Calculated properties

| crystal | space group | functional | result |
|---|---|---|---|
| SrLaO2I | Cmcm | r²SCAN+rVV10 shifted to the HSE06 gap | refractive index at long wavelengths 1.99; electronic permittivity 3.96; refractive index at 589 nm 2.04; birefringence at long wavelengths 0.089; birefringence at 589 nm 0.099; Abbe number 29 |
| K2BaGeSe4 | I-42m | r²SCAN+rVV10 shifted to the HSE06 gap | refractive index at long wavelengths 2.24; electronic permittivity 5.03; refractive index at 589 nm 2.38; birefringence at long wavelengths 0.057; birefringence at 589 nm 0.068; onset of direct absorption at 1 per μm 3.16 eV |
| K2CaPuO6 | Fm-3m | r²SCAN shifted to the HSE06 gap | refractive index at long wavelengths 2.04; electronic permittivity 4.16; refractive index at 589 nm 2.15; onset of direct absorption at 1 per μm 3.51 eV; computed onset above band gap 1.05 eV; onset of direct absorption at 10 per μm 3.55 eV |
| CaV4O9 | P4/n | r²SCAN+U shifted to the HSE06 gap | refractive index at long wavelengths 1.98; electronic permittivity 3.93; refractive index at 589 nm 2.03; birefringence at long wavelengths 0.260; birefringence at 589 nm 0.272; Abbe number 33 |